{"compound": "F_O in low-density a-InGaZnO4 (5.53 g/cm³)", "system": "O site originally coordinated by Ga (1.83 Å), two Zn (1.98 and 2.49 Å) and In (2.16 Å)", "method": "r2SCAN", "remark": "a learned potential made the glass; not checked against measurements; one site in one model", "Fermi level, counted upwards from the conduction band minimum, at which the ion takes two electrons and parts into a neutral O vacancy and a distant ion (charge +1) [eV]": 0.71}
{"compound": "F on O's site in amorphous In-Zn oxide (In:Zn = 1:1)", "system": "at an O site originally bonded to Zn at 1.93 Å, In at 2.11 Å, In at 2.13 Å, In at 2.62 Å", "method": "HISS", "remark": "a learned potential made the glass; not checked against measurements; one site in one model", "Fermi level, counted upwards from the conduction band minimum, at which the ion takes two electrons and parts into a neutral O vacancy and a distant ion (charge +1) [eV]": 0.40}